First-principles data

According to PBE, a neutral Pb-on-Sn antisite defect (PbSn) in orthorhombic PbSnSSe (space group Pmm2, orthorhombic) (32-site supercell, all Δμ = 0 relative to the elemental phases) has a formation energy of -0.3 eV.
According to PBEsol, a neutral Co-on-Pd antisite in Co2Pd (space group Immm) (27-atom cell) has a density of states within about 0.4 eV of the Fermi level of 1.089 states/eV per atom, a spin polarisation near the Fermi level of -69.12 %, a net spin moment of the cell of 35.88 μB and a largest spin moment on one atom of 1.779 μB.
According to GFN1-xTB (tight binding), a neutral missing Se atom (VSe) (site 3 of 4) in orthorhombic ordered W₀.₂₅Mo₀.₇₅Se₂ (space group Pmm2, orthorhombic) (supercell size: 24 atoms) has a calculated gap between filled and empty levels of 0.095 eV.
According to LDA, Ta substituting for Nb in NbWS2Se2 (space group P-6m2) (1 in 4) (remark: doubtful: it includes the strain energy of another functional's geometry) has a substitution energy of 0.3 eV.
At the WC level, Sc substituting for Zr (ScZr) (4-fold site) in tetragonal Zr₃GeO₈ (space group I-42m, tetragonal) (1-in-6 replacement) shows a calculated widest gap near the Fermi level of 3.864 eV and a calculated gap between filled and empty levels of 0.000 eV.
According to LDA, the (10-10) surface of V3CN2 (space group P-3m1) (10.1 Å film) (remark: doubtful: it includes the strain energy of another functional's geometry) has a surface energy of 2.8 J/m².
At the PBE level, Mg2CuAuSn2 (space group P-4m2) shows a density of 6.981 g/cm³, a mean distance to the nearest neighbour of 2.720 Å, a mean distance from Cu to its 8 nearest neighbours of 2.725 Å and a mean distance from Au to its 8 nearest neighbours of 2.805 Å.
According to PBE0@PBE, a (111) slab of cubic Mg₃P₂ (space group Pn-3m, cubic) (d_slab = 13.9 Å) has a calculated smallest direct gap of 2.707 eV. Measurements on bulk Mg3P2 (Ia-3) find a band gap of 1.6 eV (approximate value).
At the LDA level, the (11-20) surface of MgSnSSe (space group R3m) (5.9 Å film) shows an electron affinity of 3.5 eV.
At the PBE+D3(BJ) level, a sheet of Si3AsP2 shows an electron affinity of 3.9 eV.
At the LDA level, WCrB8 (space group C2/m) shows a density of states within about 0.4 eV of the Fermi level of 0.135 states/eV per atom.
According to PBEsol, a neutral Hg-on-Te antisite defect (HgTe) (next to 4 Zn) in trigonal HgZn₂SeTe₂ (space group P3m1, trigonal) (supercell size: 24 atoms) has a mean outward shift of the defect site's first shell of neighbours of 0.046 Å and a largest shift of a host atom of 0.134 Å.
According to SevenNet-0 (machine-learned potential), P substituting for N (PN) (next to 2 Hf and 4 Ti) in monoclinic ordered Hf₀.₂Ti₀.₈N (space group C2/m, monoclinic) (1-in-15 replacement) has a substitution energy of 3.1 eV.
According to r2SCAN, B1 AlAs has a density of states within about 0.4 eV of the Fermi level of 0.327 states/eV per atom.
According to HSE06@PBE, the (11-20) surface of wurtzite MgO (space group P63mc) (5.0 Å film) has an electron affinity of 2.4 eV. In the lab, MgO (rocksalt, Fm-3m) shows an electron affinity of 0.85 eV (300 K).
According to LDA, orthorhombic ordered Mg₀.₂Cd₀.₆Hg₀.₂Te (space group Imm2, orthorhombic) has an electron effective mass of 0.04 electron masses.